According to DFT-r2SCAN, RhScY [P21/m, monoclinic] has a plasma frequency of 2.90 eV, a rms Fermi velocity of 2.63 ×10⁵ m/s, a resistivity times mean free path of 16.8 ×10⁻¹⁶ Ω m², a lowest plasma frequency of 2.40 eV, a highest plasma frequency of 3.32 eV and a resistivity times mean free path along best axis of 13.3 ×10⁻¹⁶ Ω m².

At the DFT-r2SCAN level, ZnNi2Ba [Pmma, orthorhombic] shows a plasma frequency of 3.26 eV, a rms Fermi velocity of 3.61 ×10⁵ m/s, a resistivity times mean free path of 18.2 ×10⁻¹⁶ Ω m², a lowest plasma frequency of 2.12 eV, a highest plasma frequency of 3.78 eV and a resistivity times mean free path along best axis of 13.7 ×10⁻¹⁶ Ω m².